Computed values

Cu-for-Si substitution at the (103)[010] symmetric tilt grain boundary in WSi2 with the C11b structure (1 solute atom per 1.00 nm²) was studied in RPBE (remark: not checked against measurements), where its free-surface minus interface segregation energy per solute atom (Rice-Wang, negative = embrittling), with the solute at its as-cleaved surface site equals 0.79 eV.